Q: What does DFT (PBEsol) give for Ag2MnSnS4 (I-4)?
A: The bulk modulus B is 63 GPa.

Q: What does GW (G₀W₀@HSE06) give for BaPbAl4Se4Te4 (C222) (on the lattice of BaCaAl4Se4Te4)?
A: The theoretical direct band gap is 3.007 eV and the 50th-percentile optical transition energy is 5.670 eV.

Q: What does MACE-MPA-0 (machine-learned potential) give for TiNi4In3 (I4/mmm)?
A: The mean atomic volume is 15.1 Å³ per atom.

Task: estimate the TM result for CrPd4Au3 (I4/mmm).
Answer: mean atomic volume 15.4 Å³ per atom

Q: What does PET-OMat-S (machine-learned potential) give for Pt3AuPd2Cu6 (I4mm) (+3% biaxial strain in the (100) plane, other dimensions held)?
A: The energy difference ΔE with respect to the unstrained lattice is 25.44 meV/atom and the mean biaxial stress (tension positive) is 9.029 GPa.

Q: What does hybrid DFT (HSE06) give for Sr3Mg2P4 (C2/m) (-1% biaxial strain in the (100) plane)?
A: The theoretical direct band gap is 0.523 eV.

Q: What does DFT (PBEsol) give for Ru2Ir9Co (P4/mmm) (+1% biaxial strain in the (100) plane, other dimensions held)?
A: The average DOS within approximately ±0.4 eV of the Fermi level is 1.030 states/eV per atom, the spin polarization near the Fermi level is -1.26 %, the energy difference ΔE with respect to the unstrained lattice is 6.912 meV/atom and the mean biaxial stress (tension positive) is 8.071 GPa.

Task: estimate the SevenNet-0 (machine-learned potential) result for BaSrSn2Cl12 (R-3m).
Answer: lowest zone-center optical phonon frequency (negative if imaginary) -26.65 cm-1

Q: What does AM05 give for LaCuO2 (P63/mmc)?
A: The electron band mass is 0.83 m_e.

Task: estimate the DFT (PBEsol) result for Pd5PtSn8 (P2/m) (+2.4% shear strain between [001] and [010]).
Answer: average DOS within approximately ±0.4 eV of the Fermi level 0.355 states/eV per atom, energy difference ΔE with respect to the unstrained lattice 1.577 meV/atom and τ 1.029 GPa

Task: estimate the mBEEF result for Ag2MnWO6 (R3).
Answer: strong-absorption onset (α = 10 μm⁻¹) 2.136 eV, reflectivity R(λ = 589 nm) 29.91 %, n(589 nm) 3.353, k at 589 nm 0.430, n(193 nm) 1.620 and k at 193 nm 1.061

Q: What does DFT (r2SCAN) give for Ru3PtAl4 (R-3m) (+0.75% biaxial strain in the (0001) plane)?
A: The mean atomic volume is 13.5 Å³ per atom.

Q: What does DFT (PBEsol) give for NaCuMnSe2 (Cm) (+0.8% biaxial strain in the (001) plane)?
A: The electron band mass is 0.18 m_e.

Q: What does TPSS give for Mn3GeSn2 (P6/mmm) (no spin)?
A: The theoretical VBM–CBM gap is 0.00 eV.

Task: estimate the hybrid DFT (HSE06) result for In3NAsSb (Cm) (remark: doubtful: it includes the strain energy of another functional's geometry).
Answer: energy relative to the Cm ordering with 33% unlike pairs -1.970 meV/atom

Q: What does DFT (PBEsol) give for Ca5Tl4Sn (P4/mmm)?
A: The theoretical VBM–CBM gap is 0.00 eV.

Task: estimate the DFT (PBEsol) result for Mn6FeGaO2 (Fm-3m).
Answer: c44 26.83 GPa, highest spin moment of any atom 2.813 μB, Poisson's ratio (Voigt–Reuss–Hill average) 0.350, longitudinal wave speed cL in a polycrystal 4.652 km s⁻¹, vt (polycrystal) 2.234 km s⁻¹ and elastic Debye temperature θD 332.8 K

Q: What does DFT (r2SCAN) give for Au2HgSnS2Te2 (Fmm2) (on the lattice of Ag2HgSnS2Te2) (remark: doubtful)?
A: The mean NN distance is 2.578 Å.

Task: estimate the DFT (PBEsol) result for HfTiSb (P-62m).
Answer: average DOS within approximately ±0.2 eV of the Fermi level 1.156 states/eV per atom

Task: estimate the PET-OMat-S+D3(BJ) (machine-learned potential) result for ordered Sb2S1.5Te1.5 (Cm).
Answer: bulk modulus B 29 GPa

Q: What does DFT (r2SCAN) give for TiPt2Si6 (P-3m1)?
A: The mean atomic volume is 16.1 Å³ per atom.

Task: estimate the GW (G₀W₀@PBE) result for RbPbAs (P6_3mc) (remark: doubtful: the result may have an error that comes from the set-up or the analysis).
Answer: theoretical VBM–CBM gap 0.64 eV

Task: estimate the hybrid DFT (HSE06) result for CaMgTa4O10 (Amm2).
Answer: theoretical VBM–CBM gap 0.77 eV

Q: What does hybrid DFT (HSE06) give for Ag2SbAlTe4 (C2)?
A: The volumetric mass density is 5.332 g/cm³, the mean NN distance is 2.723 Å, the lattice constant a is 6.508 Å, the cell length c is 12.87 Å and the mean distance between the aluminum site and the 4 closest atoms is 2.633 Å.

Task: estimate the hybrid DFT (HSE06) result for Pd2S3 (R-3) (remark: doubtful: it includes the strain energy of another functional's geometry).
Answer: formation enthalpy -0.18 eV atom⁻¹

Q: What does DFT (PBEsol) give for LaAlS3 (Pm-3m)?
A: The formation enthalpy is -1.46 eV atom⁻¹.

Q: What does HSEsol give for BaCa3Zn2N2As2 (Pm)?
A: The strong-absorption onset (α = 10 μm⁻¹) is 2.361 eV, the reflectivity R(λ = 589 nm) is 30.17 %, the n(589 nm) is 3.428, the k at 589 nm is 0.169, the n(193 nm) is 1.758 and the k at 193 nm is 1.811.

Q: What does HSE12s give for InGa7Se5S3 (P3m1) (-4.5% biaxial strain in the (0001) plane)?
A: The theoretical direct band gap is 3.133 eV.

Q: What does MS-PBEl give for IrPtAg2Al4 (P4mm) (+1.5% uniaxial strain along [100])?
A: The average DOS within approximately ±0.2 eV of the Fermi level is 0.306 states/eV per atom, the energy difference ΔE with respect to the unstrained lattice is 0.554 meV/atom and the uniaxial stress (tension positive) is 0.379 GPa.

Task: estimate the optPBE-vdW result for FeCo2Ni9 (P4/mmm) (at 2 GPa).
Answer: net magnetization 0.95 Bohr magnetons per atom

Task: estimate the DFT (PBEsol) result for dipalladium silicide (P-62m).
Answer: formation enthalpy -0.75 eV atom⁻¹
Experiment gives it a formation enthalpy of -240 kJ/mol (298 K).

Q: What does DFT (PBEsol) give for BaSrTi2Sn4O12 (I4mm) (-2% biaxial strain in the (001) plane)?
A: The mean atomic volume is 13.3 Å³ per atom.